According to r2SCAN meta-GGA, Co5 Mn1 Pt2 [I4/mmm] (remark: doubtful) has a mixing energy relative to Co$_{3}$Pt and Mn$_{3}$Pt in the Pm$\bar{3}$m structure of -39.16 meV atom⁻¹.